First-principles data

C2H14F4O5SeZr (P-1) by rVV10 → formation energy -1.29 eV per atom
Ru₂VO₆ (P4₂/mnm) by hybrid DFT (HSE06) → formation energy -1.42 eV per atom
Sn₂STe (R3̄m) by r2SCAN+rVV10 → formation energy -0.36 eV per atom
ScZrP₂ (Imma) by DFT (PBEsol) → formation energy -1.53 eV per atom
CoCr2TiSe6 (R3) by DFT (PBEsol) → formation energy -0.58 eV per atom
Y₂AlBN₄ (P6̄m2) by RPA@r2SCAN → formation energy -0.41 eV per atom
In6AlAs2P5 (Cm) by DFT (PBEsol) → formation energy -0.25 eV per atom
ZrHf2Se4Te2 (P3m1) by hybrid DFT (HSE06) (remark: doubtful: it includes the strain energy of another functional's geometry) → formation energy -1.36 eV per atom
Y₂TiIrSi₂ (P4̄m2) by hybrid DFT (HSE06) (remark: doubtful: it includes the strain energy of another functional's geometry) → formation energy -1.00 eV per atom
RaNiCl₆ (R3̄m) by DFT (r2SCAN) → formation energy -1.39 eV per atom
La₂MnPt₃As₄ (P4̄m2), spins ferromagnetic by DFT (PBEsol) → formation energy -0.88 eV per atom
BiAsTe (Pnma) by vdW-DF2 → formation energy -0.03 eV per atom